{"compound": "cluster of 6 Sn atoms on α-cristobalite SiO2(101) terminated by 2.4 OSi(CH3)3 and 2.4 OH groups per square nanometer", "system": "lowest form found, unreacted with the surface", "method": "DFT-PBEsol", "remark": "the same calculation in r2SCAN+rVV10 missed its lab check; may include a change of the surface itself; includes a change of depth between the clusters", "energy required to break up into separate 4- and 2-atom clusters on the surface [eV]": 4.22}